Task: estimate the r2SCAN molecular dynamics result for a PKA on the N sublattice of BN (hexagonal BN structure, bonded to 3 B, 192-atom cell at 0 K, at r2SCAN+rVV10's lattice, kicked about 3° off [11-20], 33° from pointing at a bonded neighbour, on a line that passes 0.1 Å from the N atom 2.5 Å ahead, one trajectory after a recoil of 32.6 eV).
Answer: residual B vacancy count 0.00, residual N vacancy count 1, residual misplaced atom count (interstitial, shifted or anti-site) 2, number of same-species replacements 0.00 and final distance of the primary recoil atom from its original lattice site 2.6 Å